ωB97M-V/SMD//B3LYP-D4 predicts that the aqueous cleavage of the Si-N bond of SiH(NH2)2-NHSiH3 (a cluster model of hydrogen-rich nitride or polysilazane) by HF with H3O⁺ (3 further explicit waters, etchant at 1 mol/L, its parts already together, associative path) (remark: this method missed its lab check) has an electronic energy of INT3 (adduct) relative to the separated reactants of -229.7 kJ mol⁻¹, a ΔEel(separated reactants → TS4, Si–N scission) of -204.5 kJ mol⁻¹ and an electronic energy ΔE of the product complex referenced to the free reactants of -217.4 kJ mol⁻¹.

ωB97M-V/SMD//B3LYP-D4 predicts that Si-O bond breaking by HF2⁻(aq) in SiO2 modeled as a Si(OH)F2-OSiH3 cluster (6 added explicit waters, c(etchant) = 1 mol/L, along the associative path) (remark: this method missed its lab check) has an electronic energy of INT3 (adduct) relative to the separated reactants of -71.9 kJ mol⁻¹, a ΔEel(separated reactants → TS4, Si–O scission) of -63.5 kJ mol⁻¹ and an electronic energy ΔE of the product complex referenced to the free reactants of -78.8 kJ mol⁻¹.

ωB97M-V/SMD//B3LYP-D4 gives the aqueous cleavage of the Mo-O bond of MoO2(OH)-OMoO2OH (a cluster model of MoO3) by two HF (3 further explicit waters, etchant at 1 mol/L, its parts already together, a path on which the metal first binds the new group) (remark: this method missed its lab check; includes the metal's uptake of water; the metal may hold too few waters; forms with a further bridge, which can be much lower, were left out) an electronic energy of the third intermediate relative to the separated reactants (with the bond whole and a new group other than water on the metal) of -93.3 kJ/mol, a ΔEel(separated reactants → TS4, Mo–O scission) of -73.5 kJ mol⁻¹ and an electronic energy ΔE of the product complex referenced to the free reactants of -75.5 kJ mol⁻¹.

ωB97M-V/SMD//B3LYP-D4 gives the aqueous cleavage of the Si-N bond of Si(SiH3)(NH2)2-NHSiH3 (a cluster model of silicon-rich nitride) by HF2⁻ (3 added explicit waters, c(etchant) = 1 mol/L, along the associative path) (remark: this method missed its lab check) an electronic energy of INT3 (adduct) relative to the separated reactants of -60.1 kJ mol⁻¹, an Eel(TS4, H transfer) − Eel(separated reactants) of -42.0 kJ mol⁻¹, an electronic energy of the adduct formed as the fourth intermediate, taking the reactants at infinite separation as zero of -54.0 kJ mol⁻¹, an electronic energy of the 5th TS (Si-N bond breaks) minus the sum of the electronic energies of the isolated reactants of -45.4 kJ mol⁻¹ and an electronic energy ΔE of the product complex referenced to the free reactants of -117.4 kJ mol⁻¹.

ωB97M-V/SMD//B3LYP-D4 gives aqueous Si–N cleavage of the Si(NH2)3-NHSiH3 cluster model of SiN_x with water as the reactant and H3PO4 as the promoter (3 added explicit waters, c(etchant) = 1 mol/L, along the associative path) (remark: this method missed its lab check) an electronic energy of INT3 (adduct) relative to the separated reactants of -152.5 kJ mol⁻¹, an Eel(TS4, H transfer) − Eel(separated reactants) of -116.3 kJ mol⁻¹, an electronic energy of the adduct formed as the fourth intermediate, taking the reactants at infinite separation as zero of -119.7 kJ mol⁻¹, an electronic energy of the fifth transition state relative to the separated reactants (H transfer) of -108.8 kJ/mol, a relative electronic energy of adduct IM5 (separated reactants as zero) of -127.1 kJ mol⁻¹ and an electronic energy of the sixth transition state relative to the separated reactants (Si-N breaks) of -87.1 kJ/mol.

ωB97M-V/SMD//B3LYP-D4 predicts that the aqueous cleavage of the Si-N bond of Si(SiH3)(NH2)2-NHSiH3 (a cluster model of silicon-rich nitride) by HF with H3O⁺ (3 further explicit waters, etchant at 1 mol/L, its parts already together, associative path) (remark: this method missed its lab check) has an electronic energy of INT3 (adduct) relative to the separated reactants of -154.6 kJ mol⁻¹, an electronic energy of the fourth transition state relative to the separated reactants (2 H transfers) of -146.0 kJ/mol, an electronic energy of the adduct formed as the fourth intermediate, taking the reactants at infinite separation as zero of -214.6 kJ mol⁻¹, an electronic energy of the 5th TS (Si-N bond breaks) minus the sum of the electronic energies of the isolated reactants of -190.7 kJ mol⁻¹ and an electronic energy ΔE of the product complex referenced to the free reactants of -210.9 kJ mol⁻¹.

ωB97M-V/SMD//B3LYP-D4 predicts that the aqueous cleavage of the Si-Sn bond of SiF3-SnH3 (a cluster model of SiGeSn) by water (3 further explicit waters, in pure water, associative path) (remark: this method missed its lab check) has an electronic energy of the third intermediate relative to the separated reactants (with the bond broken and a new group on the center) of -9.3 kJ/mol, an Eel(TS4, H transfer) − Eel(separated reactants) of 4.1 kJ mol⁻¹ and an electronic energy ΔE of the product complex referenced to the free reactants of -114.1 kJ mol⁻¹.

ωB97M-V/SMD//B3LYP-D4 gives Si-N bond breaking by OH⁻(aq) in SiCN modeled as a Si(OH)3-NHCH3 cluster (3 added explicit waters, c(etchant) = 1 mol/L, along the associative path) (remark: this method missed its lab check) an electronic energy of INT3 (adduct) relative to the separated reactants of -91.9 kJ mol⁻¹, a ΔEel(separated reactants → TS4, Si–N scission) of -79.5 kJ mol⁻¹ and an electronic energy ΔE of the product complex referenced to the free reactants of -128.2 kJ mol⁻¹.

ωB97M-V/SMD//B3LYP-D4 predicts that the Si-N cleavage reaction in silicon nitride wet etching by aqueous OH⁻ (model cluster SiF3-NHSi(OH)3) (3 added explicit waters, c(etchant) = 1 mol/L, along the associative path) (remark: this method missed its lab check) has an electronic energy of INT3 (adduct) relative to the separated reactants of -180.2 kJ mol⁻¹, a ΔEel(separated reactants → TS4, Si–N scission) of -164.0 kJ mol⁻¹ and an electronic energy ΔE of the product complex referenced to the free reactants of -200.6 kJ mol⁻¹.